Computed values

## Rh(EtCp)(cod) adsorbed on Rh(111) precovered with 10.2 H per nm², 1.57 nm² cell, cod: 1,5-cyclooctadiene
RPBE//rev-vdW-DF2 results
remark: the same calculation in rev-vdW-DF2 missed its lab check on clean surfaces
Ead (negative = bound): 0.51 eV
shift in adsorption energy vs. the clean surface (positive if weaker): 0.14 eV

## LaCu2Si2 (space group #139), (100) surface orientation, [010] transport direction, no grain boundaries, purely diffuse surface scattering
r2SCAN + a Boltzmann size-effect model results
remark: not checked against measurements; its bulk resistivity comes from a calculation that missed its lab check
ρ(295 K) of a square wire, w = h = 5 nm: 48.6 micro-ohm cm
ρ(295 K) of a square wire, w = h = 10 nm: 30.5 micro-ohm cm
ρ(295 K) of a square wire, w = h = 20 nm: 21.3 micro-ohm cm

## the reaction SiH3SiH2SiH2* → SiH2SiH2* + SiH3* on Mo/Si-terminated tetragonal MoSi2(110)
harmonic transition-state theory on optB88-vdW//rev-vdW-DF2 results
remark: the same calculation in rev-vdW-DF2 missed its lab check on barriers
base-10 logarithm of the per-site reverse rate constant in s⁻¹ at 300 °C and unit coverages: 9.6

## perovskite (SrTiO3)_8 containing 2 Sr-site Ba and 2 Ti-site Zr, single special quasirandom structure, zero stress, SG Cc, pseudocubic a ≤ b ≤ c, monodomain, 0 K, clamped
GGA-PBEsol results
remark: the same calculation in r2SCAN+rVV10 missed its lab check; seems to include a switch that may be irreversible; the cell is polar, so this may be a frozen ferroelectric's response; omits the quantum motion that keeps real SrTiO3 non-polar
relative permittivity εr in the b direction from the D–E chord between ±1 MV/cm: 171
b-axis induced polarization at E = 1 MV/cm (stiffer bias polarity): 5.63 μC/cm2
stored energy density at 1 MV/cm along the b axis for the stiffer field polarity: 2.65 J/cm³
induced polarization ΔP at E = 1 MV/cm in the more polarizable sense of b: 24.52 μC/cm2
b-axis energy storage density (ESD) at 1 MV/cm in the softer sense: 8.44 J/cm³

## amorphous In-Ga-Zn oxide (In:Ga:Zn = 1:1:2), Zn atom (bonded to 3 O at 1.87 to 1.99 Å), defect-free, quenched sample 7
r²SCAN results
remark: such values missed their lab check; a learned potential made the glass
⁶⁷Zn quadrupole coupling constant (C_Q): 49.6 MHz
EFG asymmetry parameter η: 0.61

## 180° domain wall on the (010) plane of Pca2_1 ZrO2, locally Pbca wall with reversed tetragonal pattern and polar layers in register, biaxial strain -3% across the polar axis
r2SCAN+rVV10 results
average Zr bond length in the activated state for wall propagation: 2.170 Å

## initially bare GaN(10-10), after adsorbing 12.2 Cl per nm², reaction 1/2 Cl2(g) → Cl(surface), 0.99 nm² cell
rev-vdW-DF2//r2SCAN+rVV10 results
remark: not checked against measurements; a rebuilt layer, which a real surface needn't reach
average reaction energy from zero to this coverage: -1.33 eV
mean reaction energy between 8.1 nm⁻² and this coverage: -1.01 eV

## amorphous In-Ga-O with In:Ga = 1:5, Ga atom (with a share of the trapped electrons; neighbours O at 1.89, 1.89 and 1.94 Å; nearest metal Ga at 2.49 Å; 4.55 Å from the defect) at an O vacancy holding one H (charge -1; as H on metal; the missing O was bonded to 3 Ga; nearest metals Ga at 1.6 Å, Ga at 1.8 Å, Ga at 2.5 Å, Ga at 3.4 Å and Ga at 3.6 Å)
HSE06 on r2SCAN geometries results
remark: such values missed their lab check; a learned potential made the glass; metals trap two of the electrons, and in HSE06 such forms are almost never as stable as charge +1
⁷¹Ga quadrupolar coupling constant C_Q: 16.2 MHz
EFG asymmetry parameter η: 0.62